Crystal, Case, Theory, Result
zinc-blende GaAs, "vacancy-Te pair (V_Ga–Te_As), charge -2, atom: As with 3 Ga at 2.42 Å, 2.2 Å from the defect", r2SCAN, ground-state Bader charge of As -0.54 e; Bader charge difference Δq of As (defective minus pristine crystal) 0.13 e
CuAu-type In0.5Ga0.5As, "vacancy-Te pair (V_Ga–Te_As), alternating In and Ga (001) planes (real alloy largely random), charge state -2", r2SCAN, "avg. Bader charge (2 As sites, 2.8 Å from defect center) -0.55 e; QTAIM charge of a single As atom 2.9 Å away from the defect centre -0.54 e; QTAIM charge of a single Ga atom 3.4 Å away from the defect centre 0.65 e; avg. Bader charge (2 In sites, 3.4 Å from defect center) 0.69 e; avg. Bader charge (2 In sites, 4.2 Å from defect center) 0.68 e; avg. Bader charge (2 As sites, 4.3 Å from defect center) -0.70 e"